a-SiO2 (4.1 F/nm²), Cl atom (in CH3AlCl; bonded to Al) of reacted AlMe2Cl (split into CH3AlCl (on O) and CH3 (on Si)), adsorbed at an areal density of 0.69/nm² by r2SCAN+rVV10 (remark: one small patch, and a learned potential made the glass; the surface is metastable, as it has a lower form; other products may be lower) -> Cl-Al bond distance 2.13 Å, vertical position with respect to the top non-H surface atom prior to adsorption 0.5 Å
bare AlN (10-10) substrate, Cl atom (in CH3AlCl; bonded to Al, and to Al of the surface) of reacted AlMe2Cl (split into CH3AlCl (on Al and N) and CH3 (on Al)), adsorbed at an areal density of 1.08/nm² by r2SCAN+rVV10 (remark: other products may be lower) -> Cl-Al bond distance 2.34 Å, adsorbate–surface Cl–Al bond length 2.37 Å, vertical position with respect to the top non-H surface atom prior to adsorption 2.0 Å
bare α-Al2O3(0001), Cl atom (bonded to Al of the surface) of reacted BCl3 (split into BCl2 (on Al and O) and Cl (on Al)), coverage 0.73 per nm² by r2SCAN+rVV10 (remark: other products may be lower) -> adsorbate–surface Cl–Al bond length 2.12 Å, vertical position with respect to the top non-H surface atom prior to adsorption 2.8 Å
bare RuAl(110), Cl atom (bonded to Al and 2 Ru of the surface) of reacted ClF3 (split into Cl (on Al and Ru), F (on Al and Ru) and 2 × F (on Al)), coverage 1.00 per nm² by r2SCAN+rVV10 (remark: other products may be lower) -> adsorbate–surface Cl–Al bond length 2.33 Å, length of the shortest bond from chlorine to surface ruthenium 2.53 Å, maximum bond length r_max(Cl–Ru_surf) 2.54 Å, vertical position with respect to the top non-H surface atom prior to adsorption 1.9 Å